DFT results

tetragonal SrLaNiO₄ in I4mm, cadmium atom occupying a nickel lattice site (Cd_Ni), substituted fraction x = 1/5; r2SCAN+rVV10 (remark: doubtful: it includes the strain energy of another functional's geometry); substitution energy E_sub: 1.56 eV
hexagonal Mg₃NiIn₃Ge₂(101̄0) in P6̄2m, 12.5 Å thick film; r2SCAN+rVV10; density of states within about 0.2 eV of the Fermi energy: 0.313 states/eV per atom
Mg3BN3 in P63/mmc, Pt substituting for Mg (3-fold site), 1 in 24; DFT (PBEsol); substitution energy E_sub: 3.78 eV
hexagonal Sc₆RuGa₂(101̄0) in P6̄2m, 13.2 Å thick film; DFT-LDA (remark: doubtful: it includes the strain energy of another functional's geometry); γ_surf: 1.50 J/m2
Y8Ti in I4/mmm; HSE06 hybrid DFT; density of states within about 0.2 eV of the Fermi energy: 1.211 states/eV per atom
NaCl-type uranium antimonide, zirconium atom occupying a uranium lattice site (Zr_U), substituted fraction x = 1/16; DFT (PBEsol); lattice parameter a: 6.070 angstrom; average distance from the impurity site to the 6 nearest atoms: 2.968 angstrom; relative change in mean atomic volume: -1.028 %
monoclinic Ba₂LaTaO₆ in C2/m, strontium atom occupying a barium lattice site (Sr_Ba), substituted fraction x = 1/8; r2SCAN meta-GGA; lattice parameter a: 10.49 angstrom; b-axis lattice constant: 6.081 angstrom; lattice parameter c: 6.152 angstrom; average distance from the impurity site to the 5 nearest atoms: 2.643 angstrom; relative change in mean atomic volume: -0.755 %
monoclinic Hf₈C₄N₃ in C2/m; BEEF-vdW; density of states within about 0.4 eV of the Fermi energy: 0.245 states/eV per atom
tetragonal Sc₄Zr(110) in I4/m, 10.1 Å thick film; HISS (remark: doubtful: it includes the strain energy of another functional's geometry); γ_surf: 1.33 J/m2
Sr2YAgSe4 in P2/m; PET-OMAD-S (machine-learned potential); cell volume per atom: 26.2 Å3/atom
orthorhombic Cu₃Au₃Ag₂In₆Sn₂ in Fmm2; PET-MAD-S 1.6 (machine-learned potential); cell volume per atom: 19.9 Å3/atom
cubic In₄Sn₄Bi₃Sb in P4̄3m; DFT (PBEsol); highest zone-center phonon frequency of the computed cell: 108.1 1/cm; excess enthalpy over a mechanical mixture of F4̄3m InSnBi and F4̄3m InSnSb: -0.628 meV/atom
MoReS4 in Pm, sheet, 1 layer; r2SCAN+D3(BJ)-ATM; conduction band minimum below the vacuum level: 4.43 eV
Pd4Ag3Te in I4/mmm, neutral Ag vacancy (14-fold site), 32-atom cell; HSE06 hybrid DFT; density of states within about 0.4 eV of the Fermi energy: 0.342 states/eV per atom
cubic Hf₄Co₇Ge₆ in Im3̄m, cadmium atom occupying a germanium lattice site (Cd_Ge), doped with 8.33% cadmium; r2SCAN+SOC; density of states within about 0.4 eV of the Fermi energy: 0.384 states/eV per atom
Nb2V3Al in P63/mmc, (10-10) surface, 12.7 Å film; r2SCAN+rVV10; density of states within about 0.2 eV of the Fermi energy: 1.094 states/eV per atom
tetragonal Cu₉Zn₂Ge in P4/mmm, neutral germanium-on-copper antisite defect (Ge_Cu) (site 3 of 4), vs. pure elements, 48 atoms/cell; HSE06 hybrid DFT (remark: doubtful: it includes the strain energy of another functional's geometry); E_form: 0.51 eV
V5Ru6Zn in Cmmm, (010) surface, 12.6 Å film; DFT-LDA (remark: doubtful: it includes the strain energy of another functional's geometry); γ_surf: 3.27 J/m2
trigonal LaIrSbO₆(112̄0) in P312, 7.9 Å thick film; DFT (PBEsol); net spin moment: 0.11 μB/atom
rocksalt potassium bromide(001), 16.4 Å thick film; HSE06 hybrid DFT; calculated energy band gap: 5.50 eV; vs observed: bulk KBr (Fm-3m): band gap = 7.5 eV
monoclinic Ba₄As₂ClI in P2/m, selenium atom occupying a chlorine lattice site (Se_Cl), substituted fraction x = 1/4; r2SCAN+rVV10; total magnetic moment per cell: 1 μ_B; maximum atom-resolved spin moment: 0.347 μ_B
monoclinic Mg₂SbAsTe₄Br₂ in Cm; DFT (PBEsol); hole effective mass (harmonic mean over directions): 0.475 m0; excess enthalpy over a mechanical mixture of C2/m MgSbTe₂Br and C2/m MgAsTe₂Br: 2.243 meV/atom
monoclinic K₂TeSe₃ in P2₁/c, antimony atom occupying a selenium lattice site (Sb_Se) (site 3 of 3), substituted fraction x = 1/12; r2SCAN meta-GGA; substitution energy E_sub: 0.83 eV
monoclinic Rb₂TaF₂Br₄(110) in C2/m, 11.9 Å thick film; r2SCAN meta-GGA; γ_surf: 0.07 J/m2